Simulation summary

* HfMo2O8 (P-31c): HSE06 theoretical VBM–CBM gap 4.71 eV
* Mo2Re3O2N8H5 (No. 8), scheme: MBD-FI, parts: layers: HSE06+TS (on r2SCAN+rVV10's structures) E_exf (HSE06+TS) 141.3 meV/Å^2
* PdGeTe3 (No. 166): HSE06 theoretical VBM–CBM gap 0.00 eV
* tantalum orthoborate (TaBO4) (No. 141): HSE06 static dielectric constant 13.5
* LiSn4S8 (No. 216), (211)-oriented surface: r2SCAN surface formation energy 0.23 J/m²
* LiY2AgTe4 (No. 4), neutral Te vacancy: r2SCAN+rVV10 vacancy-induced Δμ_tot 0.00 μ_B
* Ba2HgSe2 (No. 129), (001)-oriented surface: r2SCAN+rVV10 (remark: may be polar) surface formation energy 0.27 J/m²
* In2Se7 (No. 14): r2SCAN+D4 formation energy -0.32 eV/atom